Simulation summary

Crystal	Space group	Theory	Result
HoAlGe	Cmcm	r²SCAN	electrons per atom (filled shells, Ge 4p) 3.0; band centre from the Fermi level (filled shells, Ge 4p) -3.02 eV
Rb2Cr2UO10	P-1	r²SCAN	electrons per atom (filled shells, U 5f) 2.6; band centre from the valence band top (filled shells, U 5f) -1.61 eV; electrons per atom (filled shells, O 2p) 4.6; band centre from the valence band top (filled shells, O 2p) -2.01 eV
Ba3InAl2O8	C2/m	r²SCAN	electrons per atom (filled shells, Ba 5p) 5.9; band centre from the valence band top (filled shells, Ba 5p) -10.37 eV; electrons per atom (filled shells, In 5s) 0.5; band centre from the valence band top (filled shells, In 5s) -5.20 eV; electrons per atom (filled shells, In 5p) 0.8; band centre from the valence band top (filled shells, In 5p) -3.14 eV
Sc6Ru5	Immm	r²SCAN	electrons per atom (filled shells, Sc 3d) 1.8; band centre from the Fermi level (filled shells, Sc 3d) -1.87 eV; electrons per atom (filled shells, Ru 4d) 7.6; band centre from the Fermi level (filled shells, Ru 4d) -1.82 eV
La8Ag2Al	C2/m	r²SCAN	electrons per atom (filled shells, La 5d) 2.3; band centre from the Fermi level (filled shells, La 5d) -1.04 eV; electrons per atom (filled shells, La 4f) 0.1; band centre from the Fermi level (filled shells, La 4f) -0.73 eV; electrons per atom (filled shells, Ag 4d) 9.7; band centre from the Fermi level (filled shells, Ag 4d) -4.98 eV
RbNpF6	R-3	r²SCAN+U	electrons per atom (filled shells, Rb 4p) 6.0; band centre from the valence band top (filled shells, Rb 4p) -8.10 eV; electrons per atom (filled shells, Np 6d) 1.3; band centre from the valence band top (filled shells, Np 6d) -4.22 eV; electrons per atom (filled shells, Np 5f) 3.4; band centre from the valence band top (filled shells, Np 5f) -1.83 eV
Sn2Se3S	P-1	r²SCAN+rVV10	electrons per atom (filled shells, Sn 5s) 1.2; band centre from the valence band top (filled shells, Sn 5s) -7.48 eV; electrons per atom (filled shells, Sn 5p) 2.1; electrons per atom (filled shells, Se 4p) 4.4; band centre from the valence band top (filled shells, Se 4p) -1.91 eV; electrons per atom (filled shells, S 3p) 4.6
Ti5Nb2Mo5	C2/m	r²SCAN	electrons per atom (filled shells, Ti 3d) 2.8; band centre from the Fermi level (filled shells, Ti 3d) -1.45 eV; electrons per atom (filled shells, Nb 4d) 4.3; band centre from the Fermi level (filled shells, Nb 4d) -1.92 eV; electrons per atom (filled shells, Mo 4d) 5.4; band centre from the Fermi level (filled shells, Mo 4d) -1.87 eV
Fe5Ga2Si	I4/mmm	r²SCAN	electrons per atom (filled shells, Fe 3d) 6.8; band centre from the Fermi level (filled shells, Fe 3d) -2.84 eV; electrons per atom (filled shells, Ga 4s) 1.0; band centre from the Fermi level (filled shells, Ga 4s) -7.84 eV; electrons per atom (filled shells, Ga 4p) 2.6; band centre from the Fermi level (filled shells, Ga 4p) -4.61 eV
CsMn4O8	C2/m	r²SCAN+U	electrons per atom (filled shells, Cs 5p) 6.0; band centre from the valence band top (filled shells, Cs 5p) -7.89 eV; electrons per atom (filled shells, Mn 3d) 4.8; band centre from the valence band top (filled shells, Mn 3d) -5.06 eV; electrons per atom (filled shells, O 2p) 4.9; band centre from the valence band top (filled shells, O 2p) -4.31 eV
VNiRuGa	F-43m	r²SCAN	electrons per atom (filled shells, V 3d) 3.8; band centre from the Fermi level (filled shells, V 3d) -2.30 eV; electrons per atom (filled shells, Ni 3d) 8.8; band centre from the Fermi level (filled shells, Ni 3d) -2.73 eV; electrons per atom (filled shells, Ru 4d) 7.5; band centre from the Fermi level (filled shells, Ru 4d) -2.94 eV
FeRhTeO6	P42nm	r²SCAN+U	electrons per atom (filled shells, Te 5p) 1.3; band centre from the valence band top (filled shells, Te 5p) -7.06 eV; electrons per atom (filled shells, O 2p) 5.0; band centre from the valence band top (filled shells, O 2p) -4.28 eV
Ni3Cu2Si2	R-3m	r²SCAN	electrons per atom (filled shells, Ni 3d) 8.9; band centre from the Fermi level (filled shells, Ni 3d) -2.39 eV; electrons per atom (filled shells, Cu 3d) 9.7; band centre from the Fermi level (filled shells, Cu 3d) -3.09 eV; electrons per atom (filled shells, Si 3p) 3.2; band centre from the Fermi level (filled shells, Si 3p) -4.60 eV
C14H9ClF2O2S	P-1	r²SCAN+rVV10	electrons per atom (filled shells, S 3p) 1.8; band centre from the valence band top (filled shells, S 3p) -7.08 eV; electrons per atom (filled shells, Cl 3p) 5.1; band centre from the valence band top (filled shells, Cl 3p) -2.78 eV; electrons per atom (filled shells, F 2p) 5.3; band centre from the valence band top (filled shells, F 2p) -5.53 eV
Ni3Al2	P4/mmm	r²SCAN	electrons per atom (filled shells, Ni 3d) 8.9; band centre from the Fermi level (filled shells, Ni 3d) -2.18 eV; electrons per atom (filled shells, Al 3p) 2.4; band centre from the Fermi level (filled shells, Al 3p) -4.53 eV
TaRu2Zn	P4/mmm	r²SCAN	electrons per atom (filled shells, Ta 5d) 3.8; band centre from the Fermi level (filled shells, Ta 5d) -3.18 eV; electrons per atom (filled shells, Ru 4d) 7.5; band centre from the Fermi level (filled shells, Ru 4d) -2.39 eV; electrons per atom (filled shells, Zn 3d) 9.9; band centre from the Fermi level (filled shells, Zn 3d) -6.83 eV
NbCoIrAl	F-43m	r²SCAN	electrons per atom (filled shells, Nb 4d) 4.3; band centre from the Fermi level (filled shells, Nb 4d) -3.32 eV; electrons per atom (filled shells, Co 3d) 7.8; band centre from the Fermi level (filled shells, Co 3d) -2.36 eV; electrons per atom (filled shells, Ir 5d) 8.0; band centre from the Fermi level (filled shells, Ir 5d) -3.74 eV
KUPuBr6	P-31c	r²SCAN+U	electrons per atom (filled shells, K 3p) 6.0; band centre from the valence band top (filled shells, K 3p) -15.66 eV; electrons per atom (filled shells, U 6d) 1.5; electrons per atom (filled shells, U 5f) 3.2; band centre from the valence band top (filled shells, U 5f) -1.53 eV; electrons per atom (filled shells, Pu 6d) 1.2
La4Au2O9	Pbcn	r²SCAN	electrons per atom (filled shells, La 5d) 1.1; band centre from the valence band top (filled shells, La 5d) -2.46 eV; electrons per atom (filled shells, La 4f) 0.2; band centre from the valence band top (filled shells, La 4f) -1.47 eV; electrons per atom (filled shells, Au 5d) 8.8; band centre from the valence band top (filled shells, Au 5d) -3.97 eV
YAgSnS3	Pnma	r²SCAN	electrons per atom (filled shells, Ag 4d) 9.8; band centre from the valence band top (filled shells, Ag 4d) -3.85 eV; electrons per atom (filled shells, Y 4d) 1.7; electrons per atom (filled shells, Sn 5s) 1.8; band centre from the valence band top (filled shells, Sn 5s) -5.55 eV; electrons per atom (filled shells, Sn 5p) 1.7
K4LiRh3O8	R-3m	r²SCAN	electrons per atom (filled shells, K 3p) 5.9; band centre from the valence band top (filled shells, K 3p) -14.01 eV; electrons per atom (filled shells, Rh 4d) 7.1; band centre from the valence band top (filled shells, Rh 4d) -3.07 eV; electrons per atom (filled shells, O 2p) 5.0; band centre from the valence band top (filled shells, O 2p) -3.72 eV
Sr3NiGe2O8	P-3m1	r²SCAN+U	electrons per atom (filled shells, O 2p) 5.2; band centre from the valence band top (filled shells, O 2p) -1.87 eV
LaTiTa3O11	C2	r²SCAN	electrons per atom (filled shells, Ta 5d) 2.3; band centre from the valence band top (filled shells, Ta 5d) -3.85 eV; electrons per atom (filled shells, O 2p) 4.9; band centre from the valence band top (filled shells, O 2p) -2.44 eV
Sc6CrO12	R-3	r²SCAN	electrons per atom (filled shells, Sc 3d) 1.2; band centre from the valence band top (filled shells, Sc 3d) -2.50 eV; electrons per atom (filled shells, Cr 3d) 3.8; band centre from the valence band top (filled shells, Cr 3d) -4.12 eV; electrons per atom (filled shells, O 2p) 4.9; band centre from the valence band top (filled shells, O 2p) -2.07 eV
SrPdAgGa2	P4/nmm	r²SCAN	electrons per atom (filled shells, Pd 4d) 9.3; band centre from the Fermi level (filled shells, Pd 4d) -3.36 eV; electrons per atom (filled shells, Ag 4d) 9.7; band centre from the Fermi level (filled shells, Ag 4d) -5.32 eV; electrons per atom (filled shells, Ga 4s) 1.4; band centre from the Fermi level (filled shells, Ga 4s) -6.24 eV
C15H13KN2OS2	P-1	r²SCAN+rVV10	electrons per atom (filled shells, K 3p) 6.0; band centre from the valence band top (filled shells, K 3p) -12.22 eV; electrons per atom (filled shells, C 2p) 2.6; band centre from the valence band top (filled shells, C 2p) -5.57 eV; electrons per atom (filled shells, O 2p) 4.2; band centre from the valence band top (filled shells, O 2p) -5.50 eV
BiInMoO6	P-31c	r²SCAN	electrons per atom (filled shells, In 5p) 0.7; band centre from the valence band top (filled shells, In 5p) -4.21 eV; electrons per atom (filled shells, Mo 4d) 3.3; band centre from the valence band top (filled shells, Mo 4d) -5.07 eV; electrons per atom (filled shells, O 2p) 4.9; band centre from the valence band top (filled shells, O 2p) -3.15 eV
PdTa3S6	P63/mcm	r²SCAN	electrons per atom (filled shells, Pd 4d) 9.0; band centre from the Fermi level (filled shells, Pd 4d) -3.08 eV; electrons per atom (filled shells, Ta 5d) 3.9; electrons per atom (filled shells, S 3p) 4.4; band centre from the Fermi level (filled shells, S 3p) -4.22 eV
K2LaPuO4	P2/m	r²SCAN+U	electrons per atom (filled shells, Pu 6d) 1.2; band centre from the valence band top (filled shells, Pu 6d) -3.94 eV; electrons per atom (filled shells, Pu 5f) 5.2; band centre from the valence band top (filled shells, Pu 5f) -0.65 eV; electrons per atom (filled shells, O 2p) 4.9; band centre from the valence band top (filled shells, O 2p) -3.50 eV
BaCoOS	Cmcm	r²SCAN	electrons per atom (filled shells, S 3p) 5.1; band centre from the valence band top (filled shells, S 3p) -2.96 eV
La2Au5Sn3	C2/c	r²SCAN	electrons per atom (filled shells, Sn 5s) 1.5; band centre from the Fermi level (filled shells, Sn 5s) -7.75 eV; electrons per atom (filled shells, Sn 5p) 3.0; band centre from the Fermi level (filled shells, Sn 5p) -3.22 eV
MgCdSi2As4	I-4	r²SCAN	electrons per atom (filled shells, Cd 4d) 10; band centre from the valence band top (filled shells, Cd 4d) -8.31 eV; electrons per atom (filled shells, Si 3p) 2.4; electrons per atom (filled shells, As 4s) 1.6; band centre from the valence band top (filled shells, As 4s) -10.67 eV; electrons per atom (filled shells, As 4p) 4.1